InAg3Li4S4 in P-43m; DFT-PBEsol (remark: doubtful: the cell is unstable against strain in DFT); second-order elastic constant C11: 75.50 GPa; second-order elastic constant C12: 43.81 GPa; second-order elastic constant C44: -7.46 GPa
Ag3 O2 Rb1 in #164; MACE-MPA-0 (machine-learned potential); second-order elastic constant C11: 30.46 GPa; second-order elastic constant C12: 17.61 GPa; second-order elastic constant C13: 4.37 GPa; second-order elastic constant C33: 6.96 GPa; second-order elastic constant C44: 0.56 GPa
Gd1 O3 Sc1 in #156; MACE-MPA-0 (machine-learned potential); second-order elastic constant C11: 222.0 GPa; second-order elastic constant C12: 142.7 GPa; second-order elastic constant C13: 92.62 GPa; second-order elastic constant C33: 161.9 GPa; second-order elastic constant C44: 70.05 GPa
As1 Fe1 O3 in #160; SevenNet-0 (machine-learned potential); second-order elastic constant C11: 138.3 GPa; second-order elastic constant C12: 82.76 GPa; second-order elastic constant C13: 37.05 GPa; second-order elastic constant C33: 98.29 GPa; second-order elastic constant C44: 3.69 GPa; highest Γ-point phonon frequency of the simulation cell: 678.4 1/cm